First-principles data

| compound | space group | method | highest LO frequency of the IR-active modes [1/cm] |
|---|---|---|---|
| SrSnS₂ | P2₁/c | r²SCAN and r²SCAN+rVV10 | 298 |
| SrMoF5 | C2/c | r²SCAN+U and HSE06 | 615 |
| Ba₃Al₃P₅ | R3̄c | r²SCAN and r²SCAN+rVV10 | 464 |
| La₂MgMoO₆ | P2₁/c | r²SCAN+U and HSE06 | 679 |